Computed values

Formula; Symmetry; Case; Functional; Remark; Result
CuLaAs2; No. 129; -; DFT-PBEsol; -; cell volume per atom 20.1 Å3/atom
Pb; Fm-3m; -; TPSS; doubtful; DOS within ~0.4 eV of EF 0.483 states/eV per atom
D022 TiAl3; I4/mmm; at 6 GPa; DFT-r2SCAN; -; "DOS within ~0.2 eV of EF 0.389 states/eV per atom; average electron speed at the Fermi level 5.090 10⁵ m/s"
BiRbCs2Cl6; No. 225; -; PBE0@PBE; -; theoretical minimum direct energy gap 5.656 eV